At the transition-state theory on r2SCAN+rVV10 (no better than guessing on published processes) level, the initial uptake of bis(cyclopentadienyl)dimethylhafnium after the inhibitor trimethoxy(propyl)silane (100 Pa; a full layer wherever it stays) on bare W(110) versus amorphous SiO2 with 4.1 OH per nm² (precursor at 10 Pa) (remark: this method missed its lab check on sticking probabilities; first steps on ideal surfaces, not a film's selectivity; one patch of a glass that a learned potential made; the limits are for a further step that takes 1 s or no time; the slab has a lower form; this approach missed its lab check on selectivity) shows a lower limit of the common logarithm of the W(110)-to-SiO₂ uptake-rate ratio at 150 °C of -18.2 and a log10(uptake rate on W(110) / uptake rate on SiO₂) at 150 °C, upper limit of -13.6.